ordered Cd0.375Zn0.625 in Pmm2, at a pressure of 6 GPa
functional: GGA-PBEsol
distance from Cd to its farthest first-shell neighbor: 2.909 angstrom
relative volume change: -6.599 %

CdHg2Te3 in Imm2, +1.2% biaxial strain in the (001) plane
functional: GGA-PBEsol
distance from Cd to its farthest first-shell neighbor: 2.822 angstrom
strain perpendicular to the (001) plane: -1.695 %